crystal & symmetry & system & theory & remark & surface energy σ [J/m^2] & experiment \\
\hline
orthorhombic HgGeSe2(100) surface & Pmn21 & film thickness 7.8 Å & PET-OMAD-S (machine-learned potential) & - & 0.35 & - \\
tetragonal BaMgGe(100) surface & P4/nmm & film thickness 9.3 Å & PBEsol & - & 0.80 & - \\
tetragonal SiS2 & I-42d & (110) surface, 10.0 Å film & PET-OMAD-S (machine-learned potential) & - & 0.67 & - \\
monoclinic Al6AsP2Sb3(010) surface & Cm & film thickness 12.4 Å & PBEsol & - & 0.63 & - \\
Ba2CuO3 & Immm & (001) surface, 13.0 Å film & PBEsol & - & 0.46 & - \\
polar orthorhombic ZrO2(100) surface & - & film thickness 5.3 Å & r2SCAN+rVV10 & doubtful: the cells may differ in a second way, such as a distortion that only some of them made, so their differences needn't come from the stated change & 1.57 & ZrO2 (monoclinic, P21/c): mean surface energy = 1.9 J/m² (surface enthalpy, derived from calorimetric data) \\
rhombohedral GaBAsSb(11-20) surface & R3m & film thickness 7.7 Å & PBE+D3 & doubtful: it includes the strain energy of another functional's geometry & 0.87 & - \\
rhombohedral Li3Ga2(0001) surface & R-3m & film thickness 9.2 Å & PET-OMAD-S (machine-learned potential) & - & 1.76 & - \\